Computed values

crystal & space group & theory & result \\
\hline
Na2Mg(SO4)2·4H2O & P2_1/c, #14 & r²SCAN & distance between the nearest hydrogen and oxygen atoms 0.98 Å; distance between the nearest sulfur and oxygen atoms 1.47 Å; distance between the nearest magnesium and oxygen atoms 2.06 Å; distance between the nearest sodium and oxygen atoms 2.36 Å \\
Mg2RhPd & P4/mmm, #123 & r²SCAN & distance between the nearest magnesium and palladium atoms 2.70 Å; distance between the nearest magnesium and rhodium atoms 2.70 Å \\
La6PSe5 & C2/m, #12 & r²SCAN+rVV10 & distance between the nearest lanthanum and phosphorus atoms 2.94 Å; distance between the nearest lanthanum and selenium atoms 3.04 Å \\
K2LiNp2S6 & C2/m, #12 & r²SCAN+rVV10 & distance between the nearest neptunium and sulfur atoms 2.63 Å; distance between the nearest lithium and sulfur atoms 2.75 Å; distance between the nearest potassium and sulfur atoms 3.16 Å \\
SrCu(OH)4·H2O & P2/c, #13 & r²SCAN+U & distance between the nearest oxygen and hydrogen atoms 0.96 Å; distance between the nearest copper and oxygen atoms 1.92 Å; distance between the nearest strontium and oxygen atoms 2.55 Å \\
NaLiPuO3 & P2_1/m, #11 & r²SCAN & distance between the nearest lithium and oxygen atoms 1.93 Å; distance between the nearest plutonium and oxygen atoms 2.10 Å; distance between the nearest sodium and oxygen atoms 2.37 Å \\
ZrPdAl & P-62m, #189 & r²SCAN & distance between the nearest palladium and aluminum atoms 2.56 Å; distance between the nearest zirconium and palladium atoms 2.82 Å \\
Ca3SiAs4 & Pnma, #62 & r²SCAN & distance between the nearest silicon and arsenic atoms 2.27 Å; distance between the nearest calcium and arsenic atoms 2.90 Å \\
CrFe2C & Pnma, #62 & r²SCAN & distance between the nearest iron and carbon atoms 1.99 Å; distance between the nearest chromium and carbon atoms 2.03 Å \\
Hf2(AsO4)2(SO4) & Cc, #9 & r²SCAN & distance between the nearest sulfur and oxygen atoms 1.47 Å; distance between the nearest arsenic and oxygen atoms 1.67 Å; distance between the nearest hafnium and oxygen atoms 2.00 Å \\
LaSb3Se6 & P2_1/m, #11 & r²SCAN+rVV10 & distance between the nearest antimony and selenium atoms 2.61 Å; distance between the nearest lanthanum and selenium atoms 3.03 Å \\
MnPd5Zn2 & I4/mmm, #139 & r²SCAN & distance between the nearest palladium and zinc atoms 2.59 Å; distance between the nearest manganese and palladium atoms 2.77 Å; nearest-neighbour spacing d(Pd–Pd) 2.77 Å \\
Ba2SnTe2Se2 & P2_1/m, #11 & r²SCAN+rVV10 & distance between the nearest tin and selenium atoms 2.54 Å; distance between the nearest tin and tellurium atoms 2.72 Å; distance between the nearest barium and selenium atoms 3.32 Å \\
KLiSnBr6 & P-31c & r²SCAN+rVV10 & distance between the nearest tin and bromine atoms 2.63 Å; distance between the nearest lithium and bromine atoms 2.71 Å; distance between the nearest potassium and bromine atoms 3.21 Å \\
BaSr2Al & P4mm, #99 & r²SCAN & distance between the nearest strontium and aluminum atoms 3.42 Å; distance between the nearest barium and aluminum atoms 3.59 Å; nearest-neighbour spacing d(Sr–Sr) 4.08 Å \\
Hf5P6 & C2/m & r²SCAN & distance between the nearest hafnium and phosphorus atoms 2.59 Å \\
RbSnClF2 & Cm, #8 & r²SCAN+rVV10 & distance between the nearest tin and fluorine atoms 2.08 Å; distance between the nearest tin and chlorine atoms 2.63 Å; distance between the nearest rubidium and fluorine atoms 2.82 Å \\
La3Mg2Sn & Cmmm, #65 & r²SCAN & distance between the nearest lanthanum and tin atoms 3.38 Å; distance between the nearest lanthanum and magnesium atoms 3.41 Å \\
PbFe(BO3)2 & R-3, #148 & r²SCAN+U & distance between the nearest boron and oxygen atoms 1.38 Å; distance between the nearest iron and oxygen atoms 2.02 Å; distance between the nearest lead and oxygen atoms 2.38 Å \\
AcTiAsO2 & Cmcm, #63 & r²SCAN & distance between the nearest titanium and oxygen atoms 1.89 Å; distance between the nearest actinium and oxygen atoms 2.58 Å; distance between the nearest titanium and arsenic atoms 2.71 Å \\
Ba4Ti2IrO10 & Cmce, #64 & r²SCAN & distance between the nearest titanium and oxygen atoms 1.79 Å; distance between the nearest iridium and oxygen atoms 1.99 Å; distance between the nearest barium and oxygen atoms 2.68 Å \\
Y4SiSbTe2 & P2/m, #10 & r²SCAN+rVV10 & distance between the nearest yttrium and silicon atoms 2.87 Å; distance between the nearest yttrium and antimony atoms 3.01 Å; distance between the nearest yttrium and tellurium atoms 3.09 Å \\
CsCeGeS4 & P2_1/m, #11 & r²SCAN+rVV10 & distance between the nearest germanium and sulfur atoms 2.19 Å; distance between the nearest cerium and sulfur atoms 2.87 Å; distance between the nearest cesium and sulfur atoms 3.45 Å \\
La3CoAl3Ge2 & P-62m & r²SCAN & distance between the nearest cobalt and aluminum atoms 2.70 Å; distance between the nearest lanthanum and cobalt atoms 2.91 Å; distance between the nearest aluminum and germanium atoms 2.93 Å \\
CrBON & Pmc2_1, #26 & r²SCAN & distance between the nearest boron and nitrogen atoms 1.51 Å; distance between the nearest boron and oxygen atoms 1.59 Å; distance between the nearest chromium and nitrogen atoms 1.97 Å \\
HoCo12B6 & R-3m, #166 & r²SCAN & distance between the nearest cobalt and boron atoms 2.00 Å; distance between the nearest holmium and boron atoms 2.99 Å \\
K2ZrSi2O7 & P21/c & r²SCAN & distance between the nearest silicon and oxygen atoms 1.61 Å; distance between the nearest zirconium and oxygen atoms 2.06 Å; distance between the nearest potassium and oxygen atoms 2.74 Å \\
La3Co2Cu & P2_1/c, #14 & r²SCAN & distance between the nearest lanthanum and cobalt atoms 2.36 Å; distance between the nearest cobalt and copper atoms 2.41 Å \\
TlCuHgS2 & P2/c & r²SCAN+rVV10 & distance between the nearest copper and sulfur atoms 2.13 Å; distance between the nearest mercury and sulfur atoms 2.58 Å; distance between the nearest thallium and sulfur atoms 3.12 Å \\
Ba3Sr7Ca2 & Cmmm & r²SCAN & distance between the nearest strontium and calcium atoms 3.83 Å; nearest-neighbour spacing d(Sr–Sr) 3.95 Å; distance between the nearest barium and strontium atoms 4.12 Å; nearest-neighbour spacing d(Ba–Ba) 4.34 Å \\
Ca2ScRh4As3 & P-4m2, #115 & r²SCAN & distance between the nearest rhodium and arsenic atoms 2.40 Å; distance between the nearest scandium and rhodium atoms 2.61 Å; distance between the nearest calcium and arsenic atoms 3.09 Å \\
Sr2PuCl8 & C2/m, #12 & r²SCAN+U & distance between the nearest plutonium and chlorine atoms 2.55 Å; distance between the nearest strontium and chlorine atoms 2.86 Å \\